DFT results

At the r2SCAN on HSE06 geometries level, a Sc-on-Hf substitution adjacent to a La-on-Hf substitution in monoclinic HfO₂ (charge -1, spin 1/2, about C1 symmetry, nucleus: Hf with 7 O at 2.01 to 2.32 Å, 2.07 Å from the atom with the most spin) (remark: this charge is never the stable one; the isotropic part lacks core polarization) shows an isotropic component of the ¹⁷⁷Hf hyperfine tensor of -20.8 MHz and a ¹⁷⁷Hf dipolar HFC A_dip (A∥ = A_iso + 2A_dip) of -0.79 MHz.